First-principles data

Within r²SCAN, monoclinic Ag₃BiF₆ (#14) is found to have a formation energy per atom of -1.7 eV/atom.

Within r2SCAN+rVV10, monoclinic C₄H₈Cl₂NpO₃ (#15) is found to have a formation energy per atom of -0.9 eV/atom.

monoclinic rubidium thiobarbiturate (#12) was studied in r²SCAN, where its n(Rb 4p) per atom summed over filled states equals 6.0, its Rb 4p-band center vs. VBM (occupied states) equals -10.02 eV, its n(C 2p) per atom summed over filled states equals 2.3, its C 2p-band center vs. VBM (occupied states) equals -6.15 eV, its n(O 2p) per atom summed over filled states equals 4.8 and its O 2p-band center vs. VBM (occupied states) equals -3.67 eV.

Within r²SCAN, CaIrTeO6 (P-31c) is found to have a DOS effective mass m_d* of the conduction band of 12 m_e, an effective density of states at the conduction band edge at 300 K of 1e+21 per cm³, an energy of the next same-spin conduction band above the lowest conduction band of 2.01 eV, an effective mass of a hole (m*_h) of 3.5 m_e, a density-of-states mass m_d* for holes of 9.6 m_e and an effective DOS N_v (T = 300 K) of 7.4e+20 per cm³.

Rb2NaGaAs2 (Ibam) was studied in r2SCAN+rVV10, where its modulus of the sodium nuclear quadrupole coupling e²Qq/h equals 2.95 MHz, its highest ν_NQR(Na) equals 1.49 MHz, its main component V_zz of the EFG tensor at Ga equals -0.21 ×10²¹ V/m², its asymmetry parameter of the electric field gradient at Ga equals 0.53, its modulus of the gallium nuclear quadrupole coupling e²Qq/h equals 0.850 MHz and its highest ν_NQR(Ga) equals 0.444 MHz.

Y2Ni9Ga (Cmmm) was studied in r²SCAN, where its n(Ga 4p) per atom summed over filled states equals 2.6 and its DOS-weighted average of E − E_F over occupied Ga 4p states equals -3.66 eV.

hexagonal In₂Mg₆Ni (#189) was studied in r²SCAN, where its small-sphere absorption in water over the 400–700 nm range equals 8.8 μm²/μm³ and its small-sphere absorption in water over the 700–1350 nm range equals 3.0 μm²/μm³.

monoclinic Ba₃CaPt₂ (#12) was studied in r2SCAN+rVV10, where its modulus of rigidity equals 6.9 GPa, its Young modulus equals 18.1 GPa, its Poisson's ratio ν equals 0.31, its crystallographic density D_x equals 5.70 g/cm3, its B equals 13.8 GPa and its A^U equals 1.8.

rhombohedral BiLa₃Rb₄S₈ (#166) was studied in r2SCAN shifted to the HSE06 gap+SOC, where its ordinary-ray index of refraction at a wavelength of 589 nm equals 2.51 and its refractive index along the c axis at 589 nm equals 2.30.

orthorhombic Ge₂Pd₃Pt (#72) was studied in r²SCAN, where its n(Pd 4d) per atom summed over filled states equals 9.3, its DOS-weighted average of E − E_F over occupied Pd 4d states equals -3.47 eV, its n(Pt 5d) per atom summed over filled states equals 9.0, its DOS-weighted average of E − E_F over occupied Pt 5d states equals -4.34 eV, its n(Ge 4s) per atom summed over filled states equals 1.5 and its DOS-weighted average of E − E_F over occupied Ge 4s states equals -9.54 eV.

orthorhombic CoSc₃Si₂ (#62) was studied in r²SCAN, where its product of resistivity and electron mean free path along the least favourable axis equals 61.8 ×10⁻¹⁶ Ω m² and its current spin polarization equals -17 %.

Within r²SCAN, orthorhombic InPd₂Si (#59) is found to have a second-order elastic constant C44 of 60.4 GPa, a second-order elastic constant C55 of 39.8 GPa and a second-order elastic constant C66 of 74.6 GPa.

Within r²SCAN, tetragonal Co₄Ga₅Ni (#123) is found to have a shortest Co–Ga distance of 2.46 Å and a shortest Ni–Ga distance of 2.49 Å.

Within r²SCAN, cubic CuLa₂Ru (#225) is found to have a n(Cu 3d) per atom summed over filled states of 9.7 and a DOS-weighted average of E − E_F over occupied Cu 3d states of -3.18 eV.

Within r²SCAN, orthorhombic CsGdO₃Zn (#63) is found to have a magnetic moment of 0.0 μ_B/atom.

Within r²SCAN, triclinic K₄O₂₁Te₂U₅ (#2) is found to have an average K Bader charge of 0.88 e, an average U Bader charge of 3.04 e, an average Te Bader charge of 2.37 e and an average O Bader charge of -1.12 e.

Within r²SCAN, rhombohedral BCl₂O₃RbZn₂ (#155) is found to have a modulus of the chlorine nuclear quadrupole coupling e²Qq/h of 19.1 MHz and a highest ν_NQR(Cl) of 9.56 MHz.

monoclinic BrHIK (#6) was studied in r2SCAN+rVV10, where its n(K 3p) per atom summed over filled states equals 6.0, its K 3p-band center vs. VBM (occupied states) equals -12.56 eV, its n(H 1s) per atom summed over filled states equals 0.6, its H 1s-band center vs. VBM (occupied states) equals -5.11 eV, its n(I 5p) per atom summed over filled states equals 5.6 and its I 5p-band center vs. VBM (occupied states) equals -0.60 eV.

Na3Ba3AsP2 (P-62m) was studied in r2SCAN+rVV10 shifted to the HSE06 gap, where its calculated absorption edge offset above E_g equals 0.14 eV, its lowest photon energy with direct absorption coefficient α_dir ≥ 10 μm⁻¹ equals 2.38 eV, its linear absorption coefficient (direct transitions, 589 nm) equals 5.3 per μm and its ideal solar cell efficiency η (thickness L = 0.5 μm, direct absorption) equals 26.6 %.

Within r2SCAN+rVV10, tetragonal Ba₄P₄Sn (#137) is found to have a distance to the convex hull of 32 meV per atom, a cohesive energy per atom of 4.06 eV/atom, a crystallographic density D_x of 4.45 g/cm3 and a heat of formation with spin-orbit effects included of -1.112 eV/atom.

triclinic CuC₁₀N₂H₆I₄Br₂ (#2) was studied in r2SCAN+rVV10, where its n(H 1s) per atom summed over filled states equals 0.7, its H 1s-band center vs. VBM (occupied states) equals -6.53 eV, its n(I 5p) per atom summed over filled states equals 4.9, its I 5p-band center vs. VBM (occupied states) equals -1.96 eV, its n(Br 4p) per atom summed over filled states equals 5.6 and its Br 4p-band center vs. VBM (occupied states) equals -1.41 eV.

Within r²SCAN, YSc2Ag (Pnma) is found to have a small-sphere absorption in water over the 400–700 nm range of 24 μm²/μm³ and a small-sphere absorption in water over the 700–1350 nm range of 5.6 μm²/μm³.

LaPuO2Te (I4mm) was studied in r²SCAN, where its magnetization equals 0.54 T.

monoclinic Cl₅Dy₃O₆Si₂ (#12) was studied in r²SCAN, where its formation energy per atom equals -3.1 eV/atom.

Within r²SCAN, orthorhombic GeMgZr (#62) is found to have a formation energy per atom of -0.6 eV/atom.

tetragonal CuSe₄SrTe₂ (#121) was studied in r2SCAN+rVV10, where its n(Cu 3d) per atom summed over filled states equals 9.7, its DOS-weighted average of E − E_F over occupied Cu 3d states equals -2.08 eV, its n(Te 5s) per atom summed over filled states equals 1.9, its DOS-weighted average of E − E_F over occupied Te 5s states equals -11.37 eV, its n(Te 5p) per atom summed over filled states equals 3.7 and its DOS-weighted average of E − E_F over occupied Te 5p states equals -3.49 eV.

orthorhombic FNiSb (#59) was studied in r²SCAN, where its unscreened Drude ħω_p equals 4.90 eV, its minimum unscreened ħω_p over polarizations equals 2.97 eV, its lowest plasmon frequency equals 13.11 eV, its solar absorptivity of the opaque material equals 44 %, its daylight transmittance of a 10 nm film equals 31 % and its hyperbolic window width equals 0.00 eV.

monoclinic Cs₂NiS₄V (#15) was studied in HSE, where its largest unsigned sphere-projected magnetic moment among nickel sites equals 0.97 Bohr magnetons and its largest unsigned sphere-projected magnetic moment among vanadium sites equals 0.19 Bohr magnetons.

Within r2SCAN shifted to the HSE06 gap, Ca2YSbO6 (R-3) is found to have a long-wavelength refractive index of 1.86, a clamped-ion dielectric permittivity ε(∞) of 3.46, an optical constant n at 589 nm of 1.89, an optical birefringence (λ → ∞) of 0.029, a birefringence value (Δn) at λ = 589 nm of 0.031 and a ν_d of 46.

monoclinic Ag₂Ga₂Sn (#12) was studied in r²SCAN, where its mean atomic volume equals 20 Å3/atom.

Within r²SCAN, Bi2Pd3O8 (C2/m) is found to have an effective mass of electrons of 1.00 m_e.

Within r²SCAN, tetragonal HfSbV (#139) is found to have a Hf 5d partial density of states at the Fermi level per eV per Hf atom of 0.72, a V 3d partial density of states at the Fermi level per eV per V atom of 0.61, a Sb 5s partial density of states at the Fermi level per eV per Sb atom of 0.005 and a Sb 5p partial density of states at the Fermi level per eV per Sb atom of 0.060.